CAM-B3LYP gives Ba2PbS3 (barium lead sulfide) [P-3m1] (P3m1 site ordering, fraction of unlike pairs = 33%) (remark: doubtful: it includes the strain energy of another functional's geometry) a relative energy taking the P-3m1 atomic ordering with 33% unlike-species pairs as zero of 0.017 meV/atom.